Calculated properties

| Crystal | Space group | Theory | Energy above hull [meV/atom] | Cohesive energy [eV/atom] | Density [g/cm³] |
|---|---|---|---|---|---|
| AgAsCa | Pnma | r2SCAN | 14 | 3.50 | 5.75 |